- bare θ-TaN(0001), ending in Ta, surface Ta atom (bonded to 3 N, and to Cl and Hf of the adsorbate; level with the adsorbate-free surface's top heavy atom; one of 2 alike) beside reacted HfCl4 (split into Cl2Hf (on Ta) and 2 × Cl (on Ta)), coverage 1.12 per nm²: r²SCAN ΔSCF on r²SCAN+rVV10 geometries (remark: its lab check passed, but had no case like this; the surface is metastable, as it has a lower form; its calibration, in a metal, may not carry over; other products may be lower) Ta 4f7/2 core-level binding energy relative to EF (calibrated against one experimental peak) 22.44 eV
- clean Ta(110) surface, surface Ta atom (bonded to 10 Ta, and to 2 Si of the adsorbate; 0.1 Å below the adsorbate-free surface's top heavy atom) beside reacted Si2Cl6 (split into ClSi (on Ta), 5 × Cl (on Ta) and Si (on Ta)), coverage 0.81 per nm²: r²SCAN ΔSCF on r²SCAN+rVV10 geometries (remark: its lab check passed, but had no case like this; other products may be lower) Ta 4f7/2 core-level binding energy relative to EF (calibrated against one experimental peak) 21.45 eV, ΔEB(Ta 4f7/2) relative to the substrate line -0.12 eV, initial-state term of ΔEB(Ta 4f7/2) relative to the substrate line -0.21 eV, relaxation contribution to the Ta 4f7/2 chemical shift with respect to the substrate peak 0.09 eV